## tungsten on gallium's site with extra hydrogen near the interface of amorphous SiO2 on amorphous InGaZnO4, model 2, distance from interface 1 into the amorphous InGaZnO4: 2.5 Å
DFT-HSE06 results
remark: one site in one model; includes a wider rearrangement of the stack; the passivant doesn't stay bonded at the defect; an unsure charge correction; its depth differs with its charge; not checked against measurements
binding energy relative to interstitial H 5.0 Å into amorphous InGaZnO4, bound positive, Fermi level at the amorphous InGaZnO4 valence band edge: 0.72 eV
hydrogen binding energy with respect to interstitial H 5.0 Å into amorphous InGaZnO4 (positive = bound), Fermi level at the conduction-band minimum of amorphous InGaZnO4: 0.72 eV